HSE06 + spin-orbit coupling run on K3B6O10Cl (space group R3m), p-type conduction (remark: The holes are so heavy that they may hop rather than move in bands, which the calculation assumes) finished: Seebeck coefficient α for a doping density of 1e+18/cm³ at 900 K = 872 μV K⁻¹, Seebeck coefficient α for a doping density of 1e+19/cm³ at 900 K = 673 μV K⁻¹, Seebeck coefficient α for a doping density of 1e+20/cm³ at 900 K = 475 μV K⁻¹, Seebeck coefficient α for a doping density of 1e+21/cm³ at 900 K = 276 μV K⁻¹
DFT (r2SCAN) run on BaRuIrB2 (space group I-4m2), Ir-193 Moessbauer spectrometry finished: quadrupolar splitting for Ir = 6.42 mm/s, electric field gradient Vzz at Ir = 41.6 ×10²¹ V/m², EFG asymmetry parameter η at the Ir site = 0.00
r2SCAN+rVV10 run on La3PN (space group P2_1/m) finished: magnetic moment = 0.00 μB per atom
DFT (r2SCAN) run on LaNbSi (space group P4/nmm) finished: electric field gradient Vzz at La = -4.09 ×10²¹ V/m², EFG asymmetry parameter η at the La site = 0.21, La NQCC (absolute value) = 20.4 MHz, highest La NQR frequency = 4.34 MHz, electric field gradient Vzz at Nb = 0.93 ×10²¹ V/m², EFG asymmetry parameter η at the Nb site = 0.14
r2SCAN+rVV10 run on Sr3IrSb3 (space group C2/m) finished: electric field gradient Vzz at Ir = 12.1 ×10²¹ V/m², EFG asymmetry parameter η at the Ir site = 0.47, Ir NQCC (absolute value) = 239 MHz, highest Ir NQR frequency = 124 MHz
r2SCAN with HSE06 band edges run on Ba2HfTiO6 (space group P4mm), antisite titanium on the hafnium sublattice (Ti_Hf), under the most favorable growth conditions for the defect finished: defect formation energy ΔHD,q (q = +1, EF = EV) = -0.38 eV, defect formation energy ΔHD,q (q = 0, EF = EV) = 0.12 eV, defect formation energy ΔHD,q (q = -1, EF = EV) = 3.77 eV, defect formation energy ΔHD,q (q = -2, EF = EV) = 8.17 eV
r2SCAN with HSE06 band edges run on SrGeTeO6 (space group P312), chromium substitutional on tellurium (Cr_Te), under the most favorable growth conditions for the defect finished: defect formation energy ΔHD,q (q = +1, EF = EV) = 1.27 eV
r2SCAN + spin-orbit coupling run on AgZnRhF6 (space group P-31c), electrons (remark: The electrons are so heavy that they may hop rather than move in bands, which the calculation assumes) finished: (PF/τ)_max (300 K) = 16 ×10¹⁰ W/(m K² s), (PF/τ)_max (600 K) = 19 ×10¹⁰ W/(m K² s)